First-principles data

Compound; Space group; Case; Theory; Remark; Result
cubic NiScSb; F-43m, No. 216; at the lattice parameters of LuNiSb; DFT-r2SCAN; -; "largest spin moment on one atom 0.000 μB; Poisson's ratio (Hill average) 0.198; longitudinal speed of sound in a polycrystal 5.085 km/s; transverse speed of sound in a polycrystal 3.120 km/s; elastic Debye temperature 376.5 K"
rhombohedral Cr₂NiScO₆; R3, No. 146; -; DFT-HSE06; not the ground state; largest spin moment on one atom 2.796 μB
monoclinic Hf₂MnIn₂S₆; C2/m, No. 12; -; HLE16; -; largest spin moment on one atom 4.527 μB
cubic TcMnF₆; Fm-3m, No. 225; antiferromagnetic order between adjacent (001) planes; WC; -; largest spin moment on one atom 4.499 μB